Computed values

| compound | space group | case | functional | density of states within about 0.4 eV of the Fermi energy [states/eV per atom] |
|---|---|---|---|---|
| Ba2InGa7 | P-4m2 | neutral O interstitial, 30-atom cell | GGA-PBEsol | 0.268 |
| Al$_{3}$AuSc$_{2}$ | R$\bar{3}$m, No. 166 | - | r²SCAN+SOC | 0.647 |